Simulation summary

* VNbO₄ in P2₁/m, [001]–[100] shear strain: +2.25%: PBEsol magnetization M 0.33 μ_B/atom
* Ga₂AlN₂P in P6₃mc: MVS calculated band gap 0.00 eV
* CaBeSbH in P3m1: PBEsol compression modulus 56 GPa
* Zr₂NbS₃Te₃ in P3m1: HSE06+D3(BJ) (remark: doubtful: it includes the strain energy of another functional's geometry) heat of formation -1.17 eV per atom